{"compound": "P diffusion along the (11-22)[1-100] symmetric tilt grain boundary in hcp Ru", "method": "RPBE", "remark": "the same calculation in r2SCAN missed its lab check", "vacancy-mediated migration barrier of substitutional P on Ru sites along [1-100], as an P–vacancy pair [eV]": 1.79, "vacancy-mediated migration barrier of substitutional P on Ru sites along [11-2-3], as an P–vacancy pair [eV]": 1.57, "Em of the P interstitial/interstitialcy along [1-100] [eV]": 2.69, "Em of the P interstitial/interstitialcy along [11-2-3] [eV]": 2.16}